Task: estimate the r2SCAN+rVV10 on r2SCAN geometries result for the recoil ejection of Ge from the surface of fluorinated rutile GeO2(110), with 5.6 terminal F and 5.6 bridging F per nm² (outward kick perpendicular to the surface on the Ge atom (4 Ge-O plus 2 Ge-F surface bonds, 1.96 Å below the top atom), 1.07 nm² supercell at 0 K) (remark: not checked against measurements).
Answer: neutral Ge removal energy at frozen geometry 16.43 eV

Q: What does PBEsol on r2SCAN geometries give for the recoil ejection of ZnF from the surface of initially bare amorphous InGaZnO4, then modified (O replaced by 2 F: 3.4 per nm²) (kick along the outward normal to the group ZnF as a whole with ligands that it shared with its neighbours, which has 2 Zn-O, 2 Zn-F and 1 F-Ga bonds to the surface and whose Zn lies 1.20 Å below the highest atom, 1.16 nm² cell at 0 K) (remark: not checked against measurements; a learned potential made the glass)?
A: The energy required to fully detach neutral ZnF without re-optimisation of either fragment is 8.24 eV.

Task: estimate the HSE06 on r2SCAN geometries result for the recoil ejection of SiHF from the surface of Si0.5Ge0.5(100)-(2×1), with one H on each dimer atom, then modified (added HF: 3.3 per nm²) (kick along the outward normal to the group SiHF as a whole, which has 2 Si-Ge bonds to the surface and whose Si lies 3.13 Å below the highest atom, 1.22 nm² cell at 0 K) (remark: not checked against measurements).
Answer: energy required to fully detach neutral SiHF without re-optimisation of either fragment 4.08 eV

Q: What does DFT (r2SCAN) give for the recoil ejection of S from the surface of initially bare monoclinic HfO2(-111), then modified (O replaced by S: 3.1 per nm²) (kick along the outward normal to the S atom, which has 2 S-Hf bonds to the surface and is outermost, 1.31 nm² cell at 0 K) (remark: not checked against measurements)?
A: The neutral S removal energy at frozen geometry is 7.14 eV.

Task: estimate the r2SCAN+rVV10 on r2SCAN geometries result for the recoil ejection of O from the surface of bare anatase TiO2(101) (kick 25° from the outward normal at a random open azimuth to the O atom, which has 2 O-Ti bonds to the surface and is outermost, 1.16 nm² cell at 0 K) (remark: not checked against measurements).
Answer: neutral O removal energy at frozen geometry 8.60 eV

Task: estimate the r2SCAN+rVV10 on r2SCAN geometries result for the recoil ejection of F from the surface of clean Al(111) + 7.3 F/nm² (outward normal impulse on an outermost fluorine atom bound to 1 surface aluminum atom, 0.83 nm² simulation cell at 0 K) (remark: the same calculation in r2SCAN missed its lab check on differences between elements' cohesive energies).
Answer: neutral F removal energy at frozen geometry 7.02 eV

Task: estimate the r2SCAN+rVV10 on r2SCAN geometries result for the recoil ejection of F from the surface of initially bare Ge(100), with buckled dimers (p(2×2)), then modified (added F: 4.7 per nm²) (kick along the outward normal to the F atom, which has 1 F-Ge bond to the surface and is outermost, 1.28 nm² cell at 0 K) (remark: the same calculation in r2SCAN missed its lab check on differences between elements' cohesive energies).
Answer: neutral F removal energy at frozen geometry 4.73 eV

Q: What does DFT (r2SCAN) give for the recoil ejection of Ti from the surface of initially bare TiN(100), then modified (N replaced by 2 O: 11.2 per nm²) (kick along the outward normal to the Ti atom, which has 5 Ti-O bonds to the surface and lies 0.44 Å below the highest atom, 0.71 nm² cell at 0 K) (remark: not checked against measurements; the free atom's calculated spin isn't the real one's)?
A: The neutral Ti removal energy at frozen geometry is 13.02 eV.

Q: What does RPBE on r2SCAN geometries give for the recoil ejection of Cl from the surface of Cl-terminated Si(111) (one Cl per surface Si atom) (kick 50° from the outward normal at a random open azimuth to the outermost Cl, which has 1 Cl-Si bond to the surface, 1.15 nm² cell at 0 K) (remark: the same calculation in r2SCAN missed its lab check on differences between elements' cohesive energies)?
A: The neutral Cl removal energy at frozen geometry is 3.68 eV.

Task: estimate the HSE06 on r2SCAN geometries result for the recoil ejection of GaCl3 from the surface of clean GaAs(110) surface after addition of 8.9 Cl/nm² (surface-normal impulse toward the vacuum on all of GaCl₃, linked to the slab by 1 Ga–Cl bond, its Ga located 1.78 Å below the uppermost atom, 1.35 nm² cell at 0 K) (remark: not checked against measurements).
Answer: energy required to fully detach neutral GaCl₃ without re-optimisation of either fragment 0.70 eV

Task: estimate the r2SCAN+rVV10 on r2SCAN geometries result for the recoil ejection of W from the surface of clean W(110) + 4.7 H/nm² (outward normal kick, W site with 10 W-W and 2 W-H bonds to the surface, 1.11 Å down from the uppermost atom, 0.85 nm² surface cell at 0 K) (remark: the same calculation in r2SCAN missed its lab check on differences between elements' cohesive energies; the free atom's calculated spin isn't the real one's).
Answer: neutral W removal energy at frozen geometry 10.69 eV

Task: estimate the HSE06 on r2SCAN geometries result for the recoil ejection of F from the surface of AlN(0001), with NH2 on three in four of the top Al atoms and NH3 on the rest, then modified (NH2 replaced by F: 1.0 per nm²) (outward normal impulse on the fluorine atom, bound to 1 surface aluminum atom and recessed 0.80 Å from the highest atom, 1.00 nm² simulation cell at 0 K) (remark: not checked against measurements).
Answer: neutral F removal energy at frozen geometry 7.13 eV